r2SCAN+rVV10 run on bixbyite-type In2O3(111) with 10.1 HCl per nm² adsorbed on the clean surface, surface area of 1.78 nm² per cell (remark: a rebuilt layer, which a real surface needn't reach) finished: vacuum level shift relative to the unmodified surface, referenced to the electrostatic potential deep in the slab = 2.06 eV
r2SCAN+rVV10 run on a rearranged form of amorphous Al2O3 with OH, after adsorbing 3.6 HF per nm², 1.11 nm² cell (remark: a rebuilt layer, which a real surface needn't reach; one patch of a glass that a learned potential made) finished: vacuum level shift relative to the unmodified surface, referenced to the electrostatic potential deep in the slab = 0.20 eV
RPBE//r2SCAN+rVV10 run on clean p(2×2)-reconstructed Si(100) surface with asymmetric (buckled) dimers after uptake of 13.5 Br atoms/nm², surface area of 1.18 nm² per cell (remark: a rebuilt layer, which a real surface needn't reach; r2SCAN+rVV10 missed its lab check on level shifts) finished: vacuum level shift relative to the unmodified surface, referenced to the electrostatic potential deep in the slab = 0.53 eV
RPBE//r2SCAN+rVV10 run on initially bare HfO2(-111) (monoclinic phase) + 10.7 HCl/nm² adsorbed, surface area of 1.31 nm² per cell (remark: a rebuilt layer, which a real surface needn't reach) finished: vacuum level shift relative to the unmodified surface, referenced to the electrostatic potential deep in the slab = 2.05 eV
RPBE//r2SCAN+rVV10 run on initially bare ZrO2(-111) (monoclinic phase) + 6.8 HF/nm² adsorbed, surface area of 1.33 nm² per cell (remark: a rebuilt layer, which a real surface needn't reach) finished: vacuum level shift relative to the unmodified surface, referenced to the electrostatic potential deep in the slab = 0.58 eV
r2SCAN+rVV10 run on α-cristobalite SiO2(101) (4.9 single silanols nm⁻²) following replacement of 2.5 OH nm⁻² by Cl, surface area of 1.63 nm² per cell finished: vacuum level shift relative to the unmodified surface, referenced to the electrostatic potential deep in the slab = 0.39 eV
rev-vdW-DF2//r2SCAN+rVV10 run on a rearranged form of bare β-Ga2O3(010), after adsorbing 7.3 H per nm², 1.37 nm² cell (remark: a rebuilt layer, which a real surface needn't reach) finished: vacuum level shift relative to the unmodified surface, referenced to the electrostatic potential deep in the slab = -1.58 eV
r2SCAN+rVV10 run on β-Si3N4(10-10) after N → 3 F substitution at 0.8 sites/nm² on the clean surface, surface area of 1.32 nm² per cell (remark: a rebuilt layer, which a real surface needn't reach) finished: vacuum level shift relative to the unmodified surface, referenced to the electrostatic potential deep in the slab = 0.17 eV
RPBE//r2SCAN+rVV10 run on AlN(10-10), with one NH2 on each top Al and one H on each top N, after replacing 1.1 NH2 per nm² by F, surface area of 0.93 nm² per cell finished: vacuum level shift relative to the unmodified surface, referenced to the electrostatic potential deep in the slab = 0.26 eV